{"formula": "bare (111)-oriented copper surface", "case": "surface Cu atom (bonded to 9 Cu, and to N of the adsorbate; 0.1 Å above the adsorbate-free surface's top heavy atom; one of 2 alike) beside the adsorbed product of the step NH2* → NH* + H* (earlier: NH2 is adsorbed alone), coverage = 1.14/nm2", "xc": "r2SCAN on r2SCAN+rVV10 geometries", "remark": "the product may have lower forms", "Bader charge of Cu (ground state) [e]": 0.21, "Bader charge of Cu (with the core hole, counting its charge) [e]": 0.69}